{"formula": "glassy InGaZnO4", "case": "O atom (bonded to 1 In, 1 Ga and 2 Zn; 3.23 Å from the defect) at an O vacancy holding one H (charge -1; as H on metal; the missing O was bonded to 1 In, 1 Ga and 1 Zn; nearest metals In at 1.5 Å, Ga at 1.6 Å, Ga at 2.6 Å, Ga at 3.5 Å and Ga at 3.6 Å)", "xc": "r2SCAN", "remark": "such values missed their lab check; a learned potential made the glass; the structure isn't a minimum in HSE06; metals trap two of the electrons, and in HSE06 such forms are almost never as stable as charge +1", "quadrupole coupling C_Q of ¹⁷O [MHz]": -2.38, "field-gradient asymmetry η": 0.88}